First-principles data

Crystal, Case, Theory, Remark, Quadrupole coupling C_Q of ¹⁷O [MHz]
non-crystalline In–Ga–Zn oxide with [In]:[Ga]:[Zn] = 1:1:4, "O atom (bonded to 2 In and 2 Zn; 3.31 Å from the defect) at an O vacancy (charge 0; the missing O was bonded to 1 In and 2 Zn; nearest metals Zn at 1.6 Å, Zn at 1.7 Å, In at 1.8 Å, Zn at 2.8 Å and In at 3.0 Å)", HSE06 on r2SCAN geometries, such values missed their lab check; a learned potential made the glass, -1.92